First-principles data

otherwise uncovered silicon (001) surface with 2×1 periodicity, reaction PHC(CH3)3* → PC(CH3)3* + H* (decomposition of an adsorbed fragment; the group's H moves to a surface Si atom that is three or more bonds from its site, and its P atom bonds to a surface Si atom that is two bonds from its site) at the two atoms of one dimer (Si-PHC(CH3)3 and Si-H), lateral cell area of 2.36 nm² by r2SCAN+rVV10 => new H-Si bond length in the product 1.49 Å, new P-Si bond length in the product 2.40 Å